| formula | space group | case | method | remark | result |
|---|---|---|---|---|---|
| freestanding Hf0.5Zr0.5O2 membrane with (001) faces and 6 cation layers, derived from the monoclinic P21/c polymorph | - | Hf and Zr in alternate planes, at +1.5% biaxial strain, bare | one-shot HSE06 on r²SCAN+rVV10 orbitals and geometries | not checked against measurements; the k-mesh can miss a band edge | ionisation energy (face with the higher vacuum level) 7.95 eV; ionisation energy (face with the lower vacuum level) 7.87 eV; electron affinity (face with the higher vacuum level) 2.85 eV; electron affinity (face with the lower vacuum level) 2.77 eV; calculated band gap (counting any surface states) 5.10 eV |
| monoclinic (P21/c) Hf0.5Zr0.5O2 | - | clamped to the polar phase's (001) plane at +1% biaxial strain, in its own lowest orientation, one quasi-random Hf16Zr16O64 cell | r²SCAN+rVV10 | not checked against measurements | shortest edge of the pseudocubic cell 5.090 Å; middle edge of the pseudocubic cell 5.220 Å; longest edge of the pseudocubic cell 5.303 Å |
| gaseous W(CO)5(PMe3) | - | - | PBE0-D3(BJ) | - | shortest W-C distance (centre to ligand) 2.009 Å; longest W-C distance (centre to ligand) 2.034 Å; W-P distance (centre to ligand) 2.495 Å; intrinsic atomic orbital charge on the central W 0.12 e; Bader charge on the central W 1.44 e |
| single vanadium adatom on an unsupported perfect monolayer of h-BN | - | - | HSE06+rVV10 on r²SCAN+rVV10 geometries | the same calculation in r2SCAN+rVV10 missed its lab check | binding energy (at its deepest site, against the free atom, positive if bound) 0.55 eV; energy relative to the free atom (at the transition state for passing through) 4.95 eV |
| oxygen vacancy (V_O) in amorphous indium zinc oxide with In:Zn = 2:1 | - | mean over samples | HSE06 + transition-state theory with r²SCAN prefactors | a learned potential made the glass; not checked against measurements | log10 of the defect's diffusivity in cm²/s (charge +2, at 100 °C) -16.0; log10 of the defect's diffusivity in cm²/s (charge +2, at 200 °C) -12.8; log10 of the defect's diffusivity in cm²/s (charge +2, at 300 °C) -10.7; log10 of the defect's diffusivity in cm²/s (charge +2, at 400 °C) -9.2 |
| gas-phase reaction InH2(CF3) → InH + CHF3 | - | - | CCSD(T)//PBE0-D3(BJ) | not checked against measurements | reaction enthalpy at 298 K -46.6 kJ/mol |
| SiF2CH3(ads) → SiFCH3(ads) + F(ads) on the Ru(0001) surface | - | - | rev-vdW-DF2 | this method missed its lab check | activation barrier from the adsorbed reactant 1.01 eV |
| the gas-phase dissociative ionization e⁻ + TaMeCl3 → TaMeCl2⁺ + Cl + 2 e⁻ | - | - | ωB97M-V//ωB97X-D3(BJ) | not checked against measurements | thermochemical threshold energy at 0 K 11.79 eV |
| iPrOH adsorbed on bare RuAl(110) | - | coverage 1.00 per nm², intact | r²SCAN+rVV10 | this method missed its lab check | adsorption energy (negative if bound) -1.01 eV |
| low-density a-InGaZnO4 model with ρ = 5.53 g·cm⁻³ | - | O atom (bonded to 1 In, 1 Ga and 1 Zn; 3.20 Å from the defect) at interstitial H (charge -1; as H on metal; nearest metals Zn at 1.7 Å, In at 1.9 Å, Zn at 2.9 Å, In at 2.9 Å and In at 3.4 Å) | LAK on r²SCAN geometries | such values missed their lab check; a learned potential made the glass; usually not the lowest form at this charge | quadrupole coupling C_Q of ¹⁷O 4.81 MHz |
| InP (F-43m) with Sn on 1.56% of the In sites (3.1×10²⁰ cm⁻³) | - | periodic array of neutral dopants, at the undoped r2SCAN+rVV10 lattice, no spin-orbit coupling | TASK on r²SCAN geometries | not checked against measurements; its carriers are neither clearly free nor bound | shift of the valence band edge on doping (aligned at the host's cores) -0.016 eV; spectral weight kept by the valence band edge 100 %; share of the valence band edge on Sn 0.2 %; spin splitting of the valence band edge (minority minus majority) 0.002 eV |
| gas-phase dissociation SiH3Ph → SiH3 + Ph | - | - | CCSD(T)//ωB97X-D3(BJ) | not checked against measurements | bond dissociation energy at 0 K 4.16 eV |
| pristine monoclinic HfO2(-111) | - | C atom (bonded to 2 H, N and C, and to Hf of the surface) of intact adsorbed Hf(NEtMe)4, coverage 0.76 per nm² | PBEsol ΔSCF on r²SCAN+rVV10 geometries | not checked against measurements | core-level C 1s binding-energy shift (relative to C bonded to 2 H, N and C in gaseous Hf(NEtMe)4) 0.01 eV |
| dissociation of TiFCl3⁻ into TiFCl2 and Cl⁻ in the gas phase | - | - | ωB97M-V//ωB97X-D3(BJ) | not checked against measurements; unsure, as CCSD(T) disagrees | dissociation energy at 0 K 3.00 eV |
| gaseous AlMe2(SiMe3) | - | name: dimethyl(trimethylsilyl)aluminium | r²SCAN-D4//ωB97X-D3(BJ) | not checked against measurements | vertical ionization energy 7.94 eV; adiabatic ionization energy 7.21 eV; adiabatic electron affinity 0.43 eV; anion vertical detachment energy 1.08 eV |
| diamond cubic Si | Fd-3m | Au on Si's site next to interstitial F, charge 0, spin 1, about Cs symmetry, nucleus: Si with 4 Si at 2.34 to 2.36 Å, 3.73 Å from the atom with the most spin, mean of 2 alike | HSE06 | the ground state is unsure; the isotropic part lacks core polarization | isotropic ²⁹Si hyperfine coupling a -16.8 MHz; axial ²⁹Si hyperfine coupling b (A∥ = a + 2b) -2.50 MHz |